{"compound": "Ti3Ni4As4", "space_group": "Pm", "method": "r2SCAN+rVV10", "calculated band gap [eV]": 0.00}
{"compound": "Ga2HfO5", "space_group": "P21/c", "method": "r2SCAN", "density [g/cm³]": 7.97, "energy above competing phases [meV/atom]": 39, "cohesive energy [eV/atom]": 5.97}
{"compound": "ZnBe3Mo4N8", "space_group": "R3m", "method": "r2SCAN", "volume [Å³ per atom]": 9.2}
{"compound": "CuIn2GeO6", "space_group": "Pnma", "method": "r2SCAN", "largest atomic moment [μB]": 0.66, "magnetisation [T]": 0.00, "lead of parallel spins over the best other order [meV per magnetic atom]": -9}
{"compound": "Ti5Fe3C", "space_group": "P4/mmm", "method": "PBEsol", "bulk modulus [GPa]": 204}
{"compound": "Li2CaC4", "space_group": "Pnma", "method": "r2SCAN", "magnetic moment [μB per atom]": 0.00}
{"compound": "B2S(0001) surface", "space_group": "P-3m1", "method": "r2SCAN", "surface energy [J/m²]": 0.39}
{"compound": "CuFeSc2O6", "space_group": "Pmmn", "method": "r2SCAN+U", "volume [Å³ per atom]": 11.0}